crystal  case  theory  remark  result
reaction Ni(dmap)2(g) + 2 SiH3N(CH3)2(g) → NiSi2(s) + CH3N(CH3)CH2C(CH3)O(g) + CH3CHCH2(g) + 3 CH3NCH2(g) + 4 H2(g) + H2O(g)  dmap: 1-dimethylamino-2-propoxide  ωB97M-V with measured sublimation enthalpies and rev-vdW-DF2's formation energy of the solid  this method missed its lab check  enthalpy of reaction at 298 K 2.61 eV
the bcc Mo(110) / CrB-type HfAl(001) junction  listed from the bottom up, matched at 12:5 surface cells, strained by up to 2.6%, close-packed rows parallel  r2SCAN + Landauer transport  this method missed its lab check on sharp joins of pure metals; an idealized interface; it has moments that may be an artifact  specific resistance (resistance × area) 2.88 fΩ m²; mean probability of electron backscattering into the lower Mo for incidence from that side 80.4 %; mean backscattering probability for electrons from the upper HfAl 47.0 %; area-normalised Landauer conductance, G/A 0.2212 ×10¹⁵ S/m²
the reaction Al(Me-amd)(CH3)* → Al(CH3)* + Me-amd* on Ru(0001)  Me-amd: N,N'-dimethylacetamidinate  optB88-vdW//rev-vdW-DF2  the same calculation in rev-vdW-DF2 missed its lab check  intrinsic activation energy of the surface step, from the adsorbed reactant 0.36 eV
the gas-phase dissociation AlCl2(NHMe) → AlCl2 + NHMe  -  r2SCAN-D4//ωB97X-D3(BJ)  not checked against measurements  BDE at 0 K 3.97 eV
Pt_5 cluster on the clean wurtzite ZnO(10-10) surface  lowest form found, unreacted with the surface  rev-vdW-DF2  the same calculation in r2SCAN+rVV10 missed its lab check; rests on an intact structure that is metastable against reacting with the surface  E_(N−1) + E1 − EN (adsorbed clusters and isolated adatom) 2.00 eV; energy required to break up into separate 3- and 2-atom clusters on the surface 2.54 eV
a free-standing (-111) film of 8 cation layers cut from monoclinic (P21/c) ZrO2  with 4 H2O taken up on each face per 44 Å² cell  r2SCAN+rVV10  not checked against measurements; some molecules are loosely bound and turn easily; sensitive to the arrangement of H  average bond length of 2-fold cation-coordinated OH at the termination with the higher vacuum level 2.19 Å; mean QTAIM charge of OH bonded to 2 cations at the surface with the higher vacuum energy level -0.70 e; mean Bader charge of H2O bound to no cations (at the face with the higher vacuum level) -0.01 e; average bond length of H2O bonded to 1 cation on the surface with the higher vacuum level 2.35 Å; mean QTAIM charge of H2O bonded to 1 cation at the surface with the higher vacuum energy level 0.00 e
freestanding Hf0.5Zr0.5O2 membrane with (111) faces and 5 cation layers, derived from the polar oIII polymorph (Pca2_1)  polar axis c, Hf and Zr in alternate planes, at +1.5% biaxial strain, with 1 × (OH⁻ added on the positive face and H⁺ added on the negative face) per 47 Å² cell  r2SCAN on r2SCAN+rVV10 geometries  not checked against measurements; sensitive to the arrangement of H  vacuum level step across the film (positive-polarization side minus negative-polarization side) 0.69 eV
bare Cu(100)  ordered monolayer of the thiol C2H6S (R-SH → RS* + ½ H2, R = ethyl), 3.94 molecules per nm², 1 per cell  optB88-vdW on rev-vdW-DF2 geometries  not checked against measurements; without the metal adatoms that real thiolates bind  SAM formation energy per molecule vs the unfunctionalized surface and gas-phase precursor (negative if exothermic) -1.56 eV